First-principles data

Within PET-OMAD-S (machine-learned potential), a (100) slab of CaRuRhC2 (I-4m2, tetragonal) (14.8 Å film) is found to have a surface energy σ of 1.54 J/m^2. Within DFT-HSE06, neutral V_Rb (7-fold site) in Rb2TeSe2 (Cc, monoclinic) (30-atom cell) (remark: doubtful) is found to have a M_tot per cell of 1 μ_B. Zr3Au2In (P4/mmm, tetragonal) was studied in DFT-PBEsol, where its electronic DOS in a window of about ±0.4 eV centered on the Fermi energy equals 0.882 states/eV per atom. SrCaMgP2 (Cmc21) was studied in DFT-r2SCAN, where its me* equals 0.37 m₀. A (10-11) slab of Pt (P63/mmc, hexagonal) (8.6 Å film) was studied in DFT-PBEsol, where its vacuum work function equals 5.67 eV. When Pt (Fm-3m) is measured, the work function is 5.22 eV (photoelectric). Within DFT-HSE06, Tl_Hg in AgHg2BS4 (Pmn21, orthorhombic) (1 in 8) (remark: doubtful: it includes the strain energy of another functional's geometry) is found to have an energy of substitution of 0.74 eV. Au_Zn in Ca3Mg7Zn2 (R-3m, rhombohedral) (1 in 8) was studied in DFT (LDA) (remark: doubtful: it includes the strain energy of another functional's geometry), where its energy of substitution equals -1.31 eV. Within rMS-RPBEl, Ba3ScTi2O9 (P-3m1) (remark: doubtful) is found to have an atomic volume of 13.7 Å³ per atom. Within DFT-r2SCAN, In2Cu2BiSb (P-4m2, tetragonal) is found to have an alloy formation enthalpy from the F-43m parent compounds InCuSb and InCuBi of -0.602 meV/atom. Within TM, Pd substituting for Si (site 1 of 2) in SiO2 (C2/m) (1 in 12) (remark: doubtful: it includes the strain energy of another functional's geometry) is found to have an energy of substitution of 11.26 eV. Within PET-OMAD-S (machine-learned potential), Y4Zn3Sn (R-3m, rhombohedral) is found to have a heat of formation of -0.48 eV atom⁻¹. The (11-20) surface of SrPdF6 (R-3m) (7.3 Å film) was studied in SevenNet-l3i5 (machine-learned potential), where its surface energy σ equals 0.13 J/m^2. Within DFT-r2SCAN, Ru2Ni3AlSi4 (Cmmm, orthorhombic) (remark: doubtful: the cell and its end members may not have kept one structure) is found to have an alloy formation enthalpy from the Cmmm parent compounds Ru2Ni3Al5 and Ru2Ni3Si5 of -53.19 meV/atom. Within optB88-vdW, a (110) slab of Cs2TcBr6 (Fm-3m, cubic) (11.1 Å film) is found to have a vacuum work function of 5.57 eV. Within TM, neutral Si_i in Si5C (P2/m, monoclinic) (24-atom cell) is found to have an electronic DOS in a window of about ±0.4 eV centered on the Fermi energy of 0.108 states/eV per atom. Within AM05, Si_C (site 1 of 2) in NaLaC2O6 (Pmc21, orthorhombic) (1 in 8) is found to have a calculated maximum gap around the Fermi energy of 4.067 eV and a calculated energy gap between occupied and unoccupied states of 4.067 eV.